DFT results

When Fe substituting for Al (site 2 of 3) in In5Al3As8 (space group Cm) (1 in 6) is calculated with r2SCAN+rVV10, the net magnetic moment of the simulation cell (spin only) is 5 μ_B and the maximum spin magnetic moment on a single atom is 3.659 μ_B. We ran BEEF-vdW on B19 PtV (0 0 1) (space group Pmma) (thickness t = 19.0 Å) and found that its E_vac − EF is 5.18 eV. When a neutral N vacancy (site 1 of 6) in Zr2TiNb3N6 (space group P3m1) (48-atom cell, from the pure elements) is calculated with HSE (remark: doubtful: it includes the strain energy of another functional's geometry), the formation enthalpy is 3.19 eV. We ran HSE on antimony substituting for silicon in orthorhombic NiSi (space group Pmmn) (1 in every 16 substituted) and found that its density of states within about 0.4 eV of the Fermi energy is 0.259 states/eV per atom.